{"formula": "SrN2", "sg": "#139", "xc": "DFT (PBEsol)", "remark": "without LO-TO splitting", "maximum zone-center phonon frequency (no LO-TO splitting) [1/cm]": 1567}
{"formula": "PdAg5", "sg": "#65", "xc": "hybrid DFT (HSE06)", "volume [A^3/atom]": 17.2}